Computed values

## amorphous GeS2, one NH3 molecule
r2SCAN on r2SCAN+rVV10 geometries results
remark: not checked against measurements; a learned potential made the glass
incorporation energy at the lowest-energy site (relative to the isolated gas species, negative if bound, median of 5 supercells): -1.04 eV